DFT results

When CaLa2CoO6 [R-3] (temperature: 300) is calculated with Boltzmann equation in PET-OMat, on a structure that the potential relaxed and DFT didn't (remark: without scattering by spins), the average phonon thermal conductivity at 300 K from Boltzmann transport with an ML potential is 2.10 W m⁻¹ K⁻¹, the highest principal lattice thermal conductivity at 300 K from the Peierls–Boltzmann equation with a machine-learned force field is 2.22 W m⁻¹ K⁻¹, the κL along the lowest-κ direction at 300 K (MLIP, BTE) is 1.84 W m⁻¹ K⁻¹, the lattice thermal conductivity anisotropy ratio κ_max/κ_min at 300 K (BTE, machine-learned potential) is 1.21, the average isotopically pure lattice thermal conductivity at 300 K (BTE, machine-learning potential) is 2.10 W m⁻¹ K⁻¹ and the lattice thermal conductivity along the a axis at 300 K from the Boltzmann transport equation with a machine learning interatomic potential is 2.22 W m⁻¹ K⁻¹.